When the MoV (311) surface (space group Fd-3m, No. 227) (11.0 Å film) is calculated with mBEEF, the density of states within about 0.2 eV of the Fermi level is 0.909 states/eV per atom.

We ran HISS on the Al5PtRh4 (110) surface (space group P4/mmm, No. 123) (4.2 Å film) and found that its density of states within about 0.2 eV of the Fermi level is 0.313 states/eV per atom.

We ran r2SCAN on MnP-type vanadium monosulfide and found that its density of states within about 0.2 eV of the Fermi level is 0.876 states/eV per atom.

We ran HSE06 on the (100) surface of CaMnRuGe2 (space group I-4m2) (6.0 Å film) and found that its density of states within about 0.2 eV of the Fermi level is 0.338 states/eV per atom, its spin polarisation near the Fermi level is -4.48 % and its largest spin moment on one atom is 3.968 μB.

When the NbNi2 (10-10) surface (space group P6_3/mmc, No. 194) (12.3 Å film) is calculated with LDA, the density of states within about 0.2 eV of the Fermi level is 1.352 states/eV per atom.

When the CaNi4Si2 (101) surface (space group I4/mcm, No. 140) (12.7 Å film) is calculated with MGGAC, the density of states within about 0.2 eV of the Fermi level is 0.540 states/eV per atom.

When the AuIrSr4 (101) surface (space group P4/mmm, No. 123) (16.9 Å film) is calculated with LDA, the density of states within about 0.2 eV of the Fermi level is 0.394 states/eV per atom.

When manganese (Mn) (space group Pm-3n, No. 223) is calculated with SCAN+rVV10, the density of states within about 0.2 eV of the Fermi level is 1.618 states/eV per atom.